Calculated properties

[r²SCAN+rVV10] Sc4GaTe (space group P4/nmm): shear modulus = 44 GPa, Young modulus = 110 GPa
[r²SCAN+rVV10, averaged at 300 K] AlRbO2 (space group Fd-3m): avg. m_h* = 2.00 m_0